[MACE-MPA-0 (machine-learned potential)] NbMo₃S₇Se [P3m1], neutral antisite niobium on the molybdenum sublattice (site 2 of 3), pure-element reservoirs, 36-atom supercell (remark: doubtful: it includes the strain energy of another functional's geometry): defect formation energy = -0.39 eV